DFT results

Within PET-OMAD-S (machine-learned potential), Ti2VC2N (C2/m, No. 12) (remark: doubtful: the cell and its end members may not have kept one structure) is found to have an enthalpy of mixing ΔH_mix from the Immm end members Ti3C2N and V3C2N of 5.120 meV atom⁻¹.